Crystal & System & Functional & Remark & Weakening of adsorption relative to the clean surface (positive if weaker) [eV] \\
\hline
Ir(cyclo[C(CH2)CHCHCHCH]) on Ir(211) with an O areal density of 3.7 nm⁻² & cell cross-section 1.09 nm^2 & rev-vdW-DF2 & this method missed its lab check on clean surfaces; an adsorbate's ring lies on the surface, and has nearly left its metal; it binds differently on the clean surface & 1.01 \\